At the PBEsol+DMFT level, Rh₄Sn₇Pb [P4̄3m, No. 215] shows a largest lasting moment of a d shell in the paramagnet of 0.021 μB, a largest instantaneous moment of a d shell of 1.109 μB and a mass enhancement of the quasiparticles of 1.030.
According to PET-OMat-S (machine-learned potential), TiNbGaC [P3̄m1, No. 164] has an energy of formation of -0.7 eV/atom.
According to GGA-PBEsol, KCdYF₆ [P312, No. 149] has a volume of 18 Å³/atom.
At the HSE06 hybrid DFT level, LaInF6 [Fm-3m] (+2% biaxial strain in the (001) plane) shows a calculated smallest direct gap of 8.034 eV, an energy relative to the unstrained cell of 10.07 meV/atom and a mean in-plane stress, positive in tension of 3.582 GPa.
According to GGA-PBEsol, K₂CaMgP₂ [P4̄m2, No. 115] has an energy of formation of -0.7 eV/atom.
According to SevenNet-l3i5 (machine-learned potential), RuIr₅ [Cmmm, No. 65] ((001) in-plane biaxial strain of +3%) has an energy relative to the unstrained cell of 25.08 meV/atom and a mean in-plane stress, positive in tension of 8.468 GPa.
According to HSE06 hybrid DFT, Al₅N₂As₃ [I4̄m2, No. 119] has a volume of 17 Å³/atom.
At the HSE06 hybrid DFT level, InAl₃N₃P [Pm, No. 6] ((001) in-plane biaxial strain of -1.5%) shows a calculated smallest direct gap of 0.672 eV.
According to PET-OMat-S (machine-learned potential), Mn₂CoPt₉ [P3̄m1, No. 164] (remark: not the ground state) has a volume of 15 Å³/atom.
According to r2SCAN meta-GGA, Y₂ZnAl₃ [P3m1, No. 156] has a phonon-limited resistivity at 300 K of 48 μΩ cm.
At the HSE06 hybrid DFT level, Be₄IrIn [F4̄3m, No. 216] shows a calculated smallest direct gap of 1.330 eV.
At the r2SCAN meta-GGA level, TaCuGa₂ [P4/mmm, No. 123] shows a lattice constant a of 3.926 Å, a lattice constant c of 3.783 Å, a density of 10.93 g/cm³ and a mean distance to the nearest neighbour of 2.726 Å.